[DFT (r2SCAN)] additional zinc atom in the amorphous Zr₂Al₂O₇ matrix, total cell charge +2, mean over cells of the lowest-energy site (remark: a learned potential made the glass): electrons lost by Zn according to Bader charge analysis = 1.33 e, total magnetic moment = 0.0 Bohr magnetons
[rev-vdW-DF2] Ni(PF₃) on Si-precovered (15.3 nm⁻²) Ni-terminated δ-Ni₂Si(100), b<a<c, supercell area of 1.05 nm²: smallest bond length between Ni of the adsorbate and Si of the surface = 2.17 angstrom, d(Ni–P) in the adsorbate = 2.08 angstrom, d(F–P) in the adsorbate = 1.58 angstrom
[DFT-LDA] P42/nmc tetragonal Hf₀.₅Zr₀.₅O₂:N (3.12% of anion sites) with charge-compensating V_O (1.56% of O sites), 0% biaxial strain relative to the polar phase's (111) plane, lowest-energy orientation for this phase, one Hf₁₆Zr₁₆O₆₁N₂ SQS cell (remark: not checked against measurements): smallest of the three pseudocubic lattice parameters = 5.025 angstrom, intermediate-length cell edge in the pseudocubic setting = 5.036 angstrom, longest pseudocubic lattice constant = 5.099 angstrom
[hybrid DFT (HSE06)] monoclinic hafnia [P2₁/c, no. 14], Sn–Ti complex (Sn_Hf–Ti_Hf), charge +1, spin 1/2, about C1 symmetry, nucleus: O with 1 Ti at 1.89 Å and 2 Hf at 2.16 to 2.21 Å, 2.58 Å from the atom with the most spin: ¹⁷O principal hyperfine coupling constant (smallest in magnitude) = -0.91 MHz, oxygen-17 hyperfine interaction tensor eigenvalue with the middle absolute value = -1.72 MHz, principal component of A(¹⁷O) with the largest absolute value = -47.1 MHz, core-polarization contribution to the ¹⁷O isotropic hyperfine coupling constant = 13.2 MHz
[r2SCAN ΔSCF on r2SCAN+rVV10 geometries] bare W(110) surface, C atom (bonded to 3 C and Ru) of intact adsorbed (2,4-dimethylpentadienyl)(ethylcyclopentadienyl)ruthenium, adsorption density 0.88 nm⁻² (remark: not checked against measurements; partly dissociated, with a bond stretched by over 18%): initial-state part of the C 1s shift (relative to C bonded to 3 C and Ru in gaseous Ru(EtCp)(dmpd), 1.42, 1.43, 1.50 and 2.23 Å from its heavy neighbours, after adding the adsorbate-free surface's work function) = 1.84 eV
[RPBE//rev-vdW-DF2] H loss from SiH₃CH₃* to give SiH₂CH₃* and H* on the Si-terminated (111) facet of CoSi₂ already carrying 16.1 Si adatoms per nm², supercell area of 1.12 nm² (remark: not checked against measurements): reaction energy with each species adsorbed separately = -0.77 eV
[r2SCAN+rVV10//rev-vdW-DF2] splitting of surface-bound CH₃CH(CH₃)OH into surface-bound CH₃CH(CH₃)O and one hydrogen adatom on rhodium (111) precovered with methylcyclopentadienyl at an areal density of 1.9 nm⁻², supercell area of 1.57 nm² (remark: the same calculation in rev-vdW-DF2 missed its lab check on clean surfaces' barriers; the slab's lower magnetic state isn't used): energy barrier for the surface reaction from the adsorbed initial state = 0.63 eV
[r2SCAN+rVV10] (101)-oriented alpha-cristobalite SiO₂ with 4.9 Q3 Si-OH surface sites per nm², band of the Si-O stretch of OH bonded to Si (mixed with the motion of the slab's own bonds; bend of OH bonded to Hf and Si; 5 modes per cell) at the reacting site after the step O-H* + Hf(OMe)4 → O-Hf(OMe)3* + MeOH, 1.6 nm² surface cell (remark: such values missed their lab check in r2SCAN+rVV10; the product may have lower forms): harmonic wave number of the lowest-energy mode in the band = 958 cm-1, harmonic wavenumber of the highest mode in the band = 1004 cm-1
[r2SCAN+rVV10] cluster of 3 Mg atoms on a MoSe₂ monolayer, unreacted adsorbed state (remark: this method missed its lab check): heaped or upright minus flat-lying energy difference = 0.50 eV
[DFT (r2SCAN)] Re [P63/mmc], free-standing 2.95 nm thick (10-11) film, 28 atomic layers, both faces Re-terminated and cut 0.35 Å above the next layer, 300 K, current along [1-210], by projection on atomic spheres: relative surface-state contribution to the ballistic conductance (states with over 75% weight within 5 Å of the surface) = 9 %
[hybrid DFT (HSE06)] 4H-silicon carbide [P6₃mc, no. 186], C–vacancy complex (C_Si–V_Si), one Si(h) and one Si(k) site, total magnetic moment 0 μB in charge state 0 and 1 μB in charge state -1, metastable configuration for charge -1 (remark: the spin is unsure; may be a broken-symmetry spin state; from an extrapolated curve; such barriers missed their lab check, and real ones can be far lower): classical barrier for hole capture at charge state -1 (configuration-coordinate diagram) = 1.37 eV
[harmonic transition-state theory on r2SCAN+rVV10//rev-vdW-DF2] AlCl₂* → AlCl* + Cl* on Al/Ru-terminated RuAl(110) (remark: the same calculation in rev-vdW-DF2 missed its lab check on barriers; the slab's lower magnetic state isn't used): decadic logarithm of the forward rate coefficient in s⁻¹ at 200 °C = 11.1, decadic logarithm of the forward rate coefficient in s⁻¹ at 300 °C = 11.3, decadic logarithm of the forward rate coefficient in s⁻¹ at 400 °C = 11.5, base-10 logarithm of the per-site reverse rate constant in s⁻¹ at 300 °C and unit coverages = 9.9
[rev-vdW-DF2] alpha-phase Al₂O₃ with a clean exposed (0001) plane, ordered monolayer of the carboxylic acid C7H5F9O2 (R-COOH → RCOO* + H*, R = 1H,1H,2H,2H-perfluorohexyl, H* on a surface anion), 2.56 molecules/nm², 1 per cell (remark: includes a rearrangement of the surface): number of gauche defects in the tails = 0 per cell, mean number of adsorbate–substrate bonds = 2 per molecule, avg. bond length, adsorbate O to substrate Al = 1.86 angstrom
[r2SCAN+rVV10] pristine Cu(111) surface, reaction F* + BF2* → BF3 (ligand's removal by a reducing agent's fragment; following BF3 → BF2* + F*; the grafted B is bonded to two Cu of the surface), 0.88 nm² supercell: zero-point energy correction to the activation energy = 0.00 eV, ΔE_ZPE of the reaction, with the products at infinite separation = 0.07 eV
[rev-vdW-DF2] reaction Ir(C2H4)2Cp(g) + 9/4 H2O(g) → Ir(s) + 7/8 CpH(g) + 7/4 C2H4(g) + 9/8 CO2(g) + 21/8 H2(g) (remark: this method missed its lab check, putting depositions too far uphill): ZPE-uncorrected reaction energy (electronic energies only) = 0.81 eV, ΔG at 200 °C with each gas at 1 bar = -1.74 eV, ΔG at 300 °C with each gas at 1 bar = -2.15 eV, ΔG at 400 °C with each gas at 1 bar = -2.56 eV
[DFT (r2SCAN)] zincite (zinc oxide), Zn-site Pt, net magnetization 0 μB (q = 0), 1 μB (q = -1), metastable geometry for q = 0 (remark: one charge would lose its carrier to a band; from an extrapolated curve; such values missed their lab check): Franck–Condon shift d_FC in charge state -1, from the geometry of charge state 0 = 0.72 eV, Huang–Rhys factor on the q = -1 potential energy surface, starting from the q = 0 structure = 28